Computed values

compound, symmetry, case, theory, remark, result
gaseous AlCl3(OH2), -, name: aquatrichloroaluminium, ωB97M-V//ωB97X-D3(BJ), -, Cl 3p weight in the hole orbital created by vertical ionization 100 %; RMS radius of the orbital vacated by vertical ionization 2.3 Å
surface step Ir(CH2CHCH2)3* + O* → Ir(CH2CHCH2)2* + CH2CH(CH2)O* on the (111) face of iridium, -, -, harmonic transition-state theory on rev-vdW-DF2, "this method missed its lab check on barriers; only an estimate, as no saddle converged", "common logarithm of the rate constant of the forward reaction in s⁻¹ per site, at 200 °C and unit coverages 6.9; common logarithm of the rate constant of the forward reaction in s⁻¹ per site, at 300 °C and unit coverages 7.8; common logarithm of the rate constant of the forward reaction in s⁻¹ per site, at 400 °C and unit coverages 8.5; log10 of the reverse rate coefficient in s⁻¹ per surface site at 300 °C, for unit coverages of the reacting species -14.8"
beta-Si3N4, -, "Si-on-N antisite defect (Si_N), N site surrounded by 3 Si atoms averaging 1.74 Å away, m_tot(q = 0) = 1 μB, m_tot(q = -1) = 0 μB, q = 0 not in its ground-state configuration", HISS, "one charge is never the lowest (negative U); such barriers missed their lab check, and real ones can be far lower", "classical activation energy for electron capture at charge 0, from the CC diagram 1.90 eV; Marcus activation energy for electron capture by the defect in charge state 0 1.21 eV; Marcus barrier for hole capture in charge state -1 0.97 eV"
Ti-doped orthorhombic Pbcn HfO2 with 6.25% of cation sites doped, -, "in-plane cell vectors of the polar phase's (001) plane scaled by -1% biaxial strain, own orientation of lowest energy, one special quasi-random Hf30Ti2O64 cell", r2SCAN, not checked against measurements, "smallest pseudocubic lattice constant 4.961 Å; pseudocubic lattice parameter b_pc, with a_pc ≤ b_pc ≤ c_pc 5.190 Å; longest cell edge in the pseudocubic setting 5.670 Å"
"fluorinated rutile TiO2(110), with 5.2 terminal F and 5.2 bridging F per nm²", -, "etch step *TiF2 + HCl(g) → *TiF2-Cl + H (on 1 O) (HCl splitting its H-Cl bond), at a site where one Ti atom starts bonded to O at 1.86, O at 1.90, O at 1.90, O at 2.02, F at 1.97, F at 1.97 Å, 1.15 nm² cell", transition-state theory on r2SCAN+rVV10, "not checked against measurements; a lower path may exist; a surface atom is also pulled from its site; sensitive to the slab's thickness; the surface is metastable, as it has a lower form", "log10 of the rate per vacant site in s⁻¹ for barrier crossing from the gas phase, 1 Torr and 25 °C -17.4; log10 of the rate per vacant site in s⁻¹ for barrier crossing from the gas phase, 1 Torr and 250 °C -9.1; log10 of the rate per vacant site in s⁻¹ for barrier crossing from the gas phase, 1 Torr and 600 °C -4.6; log10 of the kinetic constant in s⁻¹ for the adsorbed molecule passing over the barrier at 25 °C -11.7; log10 of the kinetic constant in s⁻¹ for the adsorbed molecule passing over the barrier at 250 °C -2.1"
diamond cubic Si, Fd-3m, "C interstitial (C_i), charge +1, spin 1/2, about C2v symmetry, nucleus: Si with 4 Si at 2.29 to 2.36 Å, 3.39 Å from the atom with the most spin, mean of 2 alike", HSE06, the isotropic part lacks core polarization, ²⁹Si Fermi contact term -32.8 MHz; b(²⁹Si) (A∥ = a + 2b) -6.05 MHz
bare Ru(0001), -, "reaction Ru(EtCp)2 → C14H17Ru* + H* (by C-H scission; Ru(EtCp)2 = bis(ethylcyclopentadienyl)ruthenium) at a full inhibitor layer of 1,2,4-triazole (bound by triazole → C2H3N3*; 3.8 per nm²), less one molecule per cell,, 1.57 nm² cell, gas at 10 Pa", transition-state theory on optB88-vdW//r2SCAN+rVV10, not checked against measurements; assumes that the H is carried off; with estimated vibrations, "log₁₀ of the net reaction rate per surface site (s⁻¹) at 150 °C, side reactions ignored 4.2; log₁₀ of the net reaction rate per surface site (s⁻¹) at 250 °C, side reactions ignored 3.8; log₁₀ of the net reaction rate per surface site (s⁻¹) at 350 °C, side reactions ignored 3.2"
NiSi, Pnma, "free-standing wire, 0.43 nm across and running along [010],, 4-atom Ni2Si2 repeat unit, axial transport at 300 K", PBEsol on rescaled r2SCAN geometries, not checked against measurements, ballistic conductance at E − E_F = -0.2 eV 1.80 G₀; ballistic conductance at E − E_F = -0.1 eV 0.316 G₀; ballistic conductance at E − E_F = +0.1 eV 0.347 G₀; ballistic conductance at E − E_F = +0.2 eV 2.04 G₀
polar orthorhombic (Pca21) Hf0.5Zr0.5O2 with Al on 12.5% of the cation sites and F on 6.25% of the anion sites, -, "stress-free, one quasi-random Hf14Zr14Al4O60F4 cell, uniform polarization reversal through the tetragonal structure", r2SCAN+rVV10, a more distorted form of the stress-free polar phase is lower; the tetragonal structure is distorted, transition-state volume per cation 33.51 Å^3; theoretical energy band gap (at the transition state) 4.7 eV
TaBr(ads) + H(ads) → Ta(ads) + HBr(ads) on Si-terminated TaSi2(10-12), -, -, optB88-vdW//rev-vdW-DF2, this method puts whole depositions too far uphill, "reaction energy relative to isolated adsorbed species, without coadsorbate interactions 2.73 eV"
argutite (GeO2), -, "N substitutional on O (N_O), charge -1, atom: O with 3 Ge at 1.85 to 1.91 Å, 2.5 Å from the defect", r2SCAN, -, ground-state q_Bader(O) -1.30 e; shift in the QTAIM atomic charge of O from its value in the defect-free crystal -0.01 e
N/Mo(100) with 2.5 N atoms nm⁻² adsorbed on the originally clean surface, -, "reaction NH3(g) → N(surface) + 3/2 H2(g), periodic surface cell, 0.79 nm² in area", RPBE//r2SCAN+rVV10, r2SCAN+rVV10 missed its lab check; r2SCAN+rVV10's magnetism here may be an artefact, mean energy of reaction for building up this coverage from zero -1.24 eV
amorphous SiO2 with a surface OH density of 4.1 nm⁻², -, "C atom (bonded to 3 H and N; one of 2 alike) of intact adsorbed 1,3-dimethylimidazol-2-ylidene, adsorption density 0.69 nm⁻²", r2SCAN on r2SCAN+rVV10 geometries, "one small patch, and a learned potential made the glass; the surface is metastable, as it has a lower form; at best metastable, as a reacted form is lower", "ground-state partial charge on C from Bader analysis 0.35 e; Bader atomic charge q(C) in the core-hole final state, hole charge counted -0.75 e; Bader electrons gained by the adsorbate upon core-hole creation (overestimates the charge transfer) 0.08; range (max − min) of C 1s shifts over like atoms in the initial-state approximation 0.18 eV"
H interstitial at Si3N4/polar Al0.25Ga0.75N interfaces, -, "1.2 Å into the Al0.25Ga0.75N from interface 1, the metal face, (0001), of Al0.25Ga0.75N against Si3N4, bonded to 1 N at charge +1, bonded to 2 Al + 1 Ga at charge -1", HSE06, one site in one model; its depth differs with its charge, "total spin magnetization in charge state -1 0.00 μ_B; d_min of the H atom (bond to Al, q = -1) 1.752 Å; Q(H) from IAO analysis, charge state -1 -0.29 e"
*SiHF3 → *SiF3 + *H over Rh(211), -, -, harmonic transition-state theory on rev-vdW-DF2, "this method missed its lab check on barriers; the path may rise further; it probably has a faster way to split; only an estimate, as no saddle converged", "log₁₀ of the forward rate constant k_f (s⁻¹) at 200 °C 11.9; log₁₀ of the forward rate constant k_f (s⁻¹) at 300 °C 11.9; log₁₀ of the forward rate constant k_f (s⁻¹) at 400 °C 12.0; log10 of the reverse rate coefficient in s⁻¹ per surface site at 300 °C, for unit coverages of the reacting species -0.4; log10 γ at 300 °C, γ = reaction probability per gas-surface collision -1.6"
"amorphous mixed oxide of indium, gallium and zinc in the atomic proportions 3:1:1", -, "O vacancy (charge +1; the missing O was bonded to 2 In and 1 Ga; nearest metals Ga at 1.8 Å, In at 2.0 Å, In at 2.9 Å, In at 3.3 Å and Zn at 3.3 Å)", LAK on r2SCAN geometries, not checked against measurements; a learned potential made the glass; this form is never the stable one in HSE06, "RMS field spread σ_B of the whole In, Ga and H EPR hyperfine pattern about its center of gravity 207.5 mT; rms EPR linewidth ΔB_rms (whole pattern, In, Ga and H hyperfine structure, top-contributing nucleus left out) 45.7 mT; spin participation ratio (as a fraction of a cell of about 170 atoms) 0.055"
Ta5B6, Cmmm, "structure optimized with r2SCAN, axes chosen so that b > c > a", LAK + Boltzmann transport with a constant mean free path, not checked against measurements, transverse orbital magnetoresistance Δρ/ρ at Bλ = 100 T nm (averaged over three axes) 2.0 %; transverse orbital magnetoresistance Δρ/ρ at Bλ = 1000 T nm (averaged over three axes) 52 %; three-axis-averaged longitudinal orbital magnetoresistance at Bλ = 100 T·nm 0.71 %; three-axis-averaged longitudinal orbital magnetoresistance at Bλ = 1000 T·nm 14 %
low-density amorphous InGaZnO4 (5.24 g/cm³), -, "In atom (bonded to 5 O at 2.11 to 2.18 Å), sample 8, generated by quenching, no defect introduced", r2SCAN, "such values missed their lab check, which had only other elements; a learned potential made the glass", C_Q (e²qQ/h) of ¹¹⁵In 253 MHz; asymmetry parameter η of the electric field gradient tensor 0.48
"amorphous mixed oxide of indium, gallium and zinc in the atomic proportions 10:1:1", -, "In atom (bonded to 6 O at 2.09 to 2.41 Å), sample 2, generated by quenching, no defect introduced", LAK on r2SCAN geometries, "such values missed their lab check, which had only other elements; a learned potential made the glass", C_Q (e²qQ/h) of ¹¹⁵In 201 MHz
SiMe2(NMe2)2 adsorbed on bare α-Al2O3(0001), -, "not dissociated, surface concentration 0.73E14 cm-2", r2SCAN+rVV10, "at best metastable, as a reacted form is lower in r2SCAN+rVV10", "q_ads (Bader, net) 0.02 e; vacuum level shift upon adsorption -1.09 eV"
SiFN(CH3)2 adsorbed on Ru/Si-terminated CsCl-type RuSi(110), -, -, r2SCAN+rVV10//rev-vdW-DF2, the same calculation in rev-vdW-DF2 missed its lab check, "formation energy w.r.t. CH4(g), NH3(g), SiH4(g), HF(g) and H2(g) -1.08 eV"
bcc molybdenum with its (100) face coated by a thin layer of melt-quenched TaN, -, "44 atoms/nm² layer, averaged over 2 samples, 159 Å² surface cell", r2SCAN + Boltzmann transport, this method missed its lab check; a learned potential made the layer; the bare face reconstructs in this cell, "diffuse scattering fraction 1 - p (0 for specular scattering) 0.695; Δρ·d per surface, thick-film limit 8.90 μΩ cm nm"
CuAu-I Ga0.5Al0.5As, -, "Ag substitutional on Al (Ag_Al), ordered phase of the alloy, optimal growth conditions for incorporation, chemical potentials of 0 eV (Ag) and -1.25 eV (Al) relative to their elemental references", r2SCAN with HSE06 band edges, not checked against measurements, "formation energy (charge 0, Fermi level at VBM) 2.07 eV; formation energy (charge -1, Fermi level at VBM) 2.44 eV; formation energy (charge -2, Fermi level at VBM) 3.37 eV; formation energy ΔE_f with the Fermi level at the center of the bandgap 1.52 eV"
isolated neutral N–In diatomic system, -, "b = 0 trajectory on the lowest electronic state found, as a function of relative translational energy", scalar-relativistic MP2, not checked against measurements, internuclear separation at closest approach for E = 1000 eV 0.4444 Å; internuclear separation at closest approach for E = 3000 eV 0.2853 Å
rhombohedral Sb2Te3, R-3m, Cu on Sb's site, r2SCAN+rVV10 with HSE06 band edges + a hydrogenic model with r2SCAN's band mass, "an unsure finite-size correction; spin-orbit coupling matters here, and is left out; less sure for a partly filled d or f shell; this method missed its lab check", (0/-1) CTL above the VBM 0.00 eV; (0/-1) CTL below the CBM 0.43 eV; (-1/-2) CTL above the VBM 0.00 eV; (-1/-2) CTL below the CBM 0.43 eV
diamond-cubic Ge (Fd-3m) with 3.12% of its atoms replaced by Sn (1.4×10²¹ cm⁻³), -, "periodic arrangement of neutral dopant atoms, undoped bulk r2SCAN cell dimensions, without spin-orbit coupling, E_CBM evaluated at L", r2SCAN, the same calculation in HSE06 missed its lab check; the band edge that is followed isn't the host's outermost in this method, "theoretical bandgap shift upon doping, measured between the host-like band edges -0.002 eV"
N on O's site in amorphous In-Ga-Zn oxide (In:Ga:Zn = 2:2:1), -, "at an O site originally bonded to Ga at 1.83 Å, Ga at 1.99 Å, In at 2.14 Å, Fermi level at the conduction band minimum, against ½N2 and ½O2", HSE06, "a learned potential made the glass; not checked against measurements, and a related check on crystals missed; one site in one model", formation energy in charge state +1 5.80 eV; formation energy in charge state -1 3.93 eV
"clean W(110) vs. a-Si3N4, σ(NH2) = 4.3 nm⁻², σ(NH) = 4.3 nm⁻²", -, "initial uptake of bis(cyclopentadienyl)dimethylhafnium after the inhibitor trimethoxy(propyl)silane (100 Pa; a layer with a one-molecule gap in each cell wherever it stays), at 10 Pa precursor", transition-state theory on r2SCAN+rVV10 (no better than guessing on published processes), "this method missed its lab check on sticking probabilities; first steps on ideal surfaces, not a film's selectivity; one patch of a glass that a learned potential made; the slab has a lower form; this approach missed its lab check on selectivity", base-10 logarithm of the uptake rate on W(110) relative to Si3N4 at 150 °C 8.1
hydrogenated amorphous silicon carbonitride (SiCN:H) with 39% H (modelled as Si36N22C28H54), -, "one CO2 molecule, at one cell's bottleneck, in a ring of 13 Si, 10 C and 3 N atoms, centred 1.98 Å from the nearest atom of the undisturbed glass, closest contact O to H 2.27 Å", transition-state theory on r2SCAN+rVV10, "not checked against measurements; the glass is a bond-switching model; may hold only below about 10^4 Pa; for the intact gas, which may also react with the glass; uncertain by an order of magnitude or more; a real film may be far more permeable", log10 of that cell's dilute-gas permeability in mol/(m s Pa) at 25 °C -19.1
"AlN(10-10), with one NH2 on each top Al and one H on each top N", -, "loss peak (mostly the scissor of NH2 bonded to Al) in the infrared difference spectrum (after less before, reacting groups only, field normal to the surface, 20 cm-1 line width) of the step N-H* + SiMe3(NMe2) → N-SiMe3* + HNMe2, 0.9 nm² cell", r2SCAN+rVV10, not checked against measurements; the product may have lower forms, "per-cell reduction in infrared intensity I_IR, from peak height as a single-line equivalent 32 km/mol"
[MoOF(OH)3]⁻(aq), -, "distorted square pyramidal, doublet", B3LYP-D4/C-PCM with no outer waters, -, r(O–H) for the most positive H 0.971 Å; ZPE 116.8 kJ mol⁻¹; molybdenum coordination number (CN) 5
hafnon (HfSiO4), -, "P substitutional on Si (P_Si), total magnetic moment 1 μB for q = 0 and 0 μB for q = -1", DD-r2SCAN, one charge is never the lowest (negative U); it has rearranged away from the named sites, (0/-1) CTL above the VBM 5.68 eV; (0/-1) CTL below the CBM 2.91 eV